Calculated properties

At the DFT (PBEsol) level, calcium aluminum tantalum oxide (Ca2AlTaO6) [Fm-3m, no. 225] (remark: without LO-TO splitting) shows a maximum zone-center phonon frequency (no LO-TO splitting) of 910 cm-1.
At the DFT (r2SCAN) level, RaSr2Se3 [P-3m1] (+1% biaxial strain in the (11-20) plane) shows a strain perpendicular to the (11-20) plane of -0.676 %.
According to AM05, Ge5 N8 Zr1 [R-3m, no. 166] has a mean atomic volume of 10.6 A^3/atom.
At the r2SCAN+D3(BJ) level, Pt3 Se4 Te2 [P3m1, no. 156] (at 1 GPa) shows a lowest optical phonon frequency at Γ (imaginary shown as negative) of 33.92 cm-1.
At the PET-OMat-S (machine-learned potential) level, Be2 P4 Si1 Sn1 [I-4, no. 82] shows a Hill shear modulus of 57.77 GPa, a Young's modulus E in the Hill approximation of 140.2 GPa, a C11 of 139.1 GPa, a C12 of 51.20 GPa, a C13 of 53.75 GPa and a C33 of 137.1 GPa.
At the SevenNet-l3i5 (machine-learned potential) level, intermetallic BaPd2Ga [R-3m, no. 166] shows a ΔH_f of -0.66 eV atom⁻¹.
According to LDA (VWN), C1 Ti2 [P-3m1, no. 164] has a D(E) averaged from about 0.4 eV below to about 0.4 eV above E_F of 0.870 states/eV per atom.
At the DFT (PBEsol) level, Ca4 Ga2 Ir3 Ru1 Si2 [Fmm2, no. 42] shows a mean atomic volume of 20.1 A^3/atom.
At the SG4 level, SrPd2Al3 [P6/mmm] shows a lowest optical phonon frequency at Γ (imaginary shown as negative) of 97.88 cm-1.
According to DFT (r2SCAN), magnesium zinc telluride (MgZn4Te5) [I-4, no. 82] has a crystal density of 5.187 g/cm^3, an avg. NN distance r_NN of 2.664 angstrom, a unit-cell edge length a of 9.775 angstrom, a lattice parameter c of 6.191 angstrom and a ⟨d_NN⟩ (Te site, 4-fold coordination) of 2.679 angstrom.
At the DFT-LDA level, As2 Cd1 O6 [P-31m, no. 162] shows a ΔH_f of -1.58 eV atom⁻¹.
At the hybrid DFT (HSE06) level, NbV2In3 [C2/m] shows a calculated band gap of 0.00 eV.
According to DFT (PBEsol), intermetallic MgLaZn2Cd [I-4m2, no. 119] has a Drude ħω_p (rms average over x, y and z) of 4.587 eV, an ω_p (basal plane) of 4.950 eV, an intraband plasma frequency ω_p (E ∥ c) of 3.760 eV, a direction-averaged ρλ of 11.75 10⁻¹⁶ Ω m², a ρλ perpendicular to the c-axis of 10.33 10⁻¹⁶ Ω m² and a c-axis resistivity–mean free path product of 16.19 10⁻¹⁶ Ω m².
According to DFT (r2SCAN), K1 O2 Sb1 [C2/c, no. 15] has a crystal density of 4.260 g/cm^3, an avg. NN distance r_NN of 2.149 angstrom, a unit-cell edge length a of 7.876 angstrom, a unit-cell edge length b of 8.315 angstrom, a lattice parameter c of 5.588 angstrom and a lattice angle β of the conventional cell of 124.7 °.
At the DSH level, ScGaAlN3 [P3m1] (-0.75% biaxial strain in the (0001) plane) shows a calculated band gap of 2.81 eV.
At the PET-OMAD-S (machine-learned potential) level, Al3 In3 N5 Sb1 [Cm, no. 8] shows a B_0 of 118 GPa.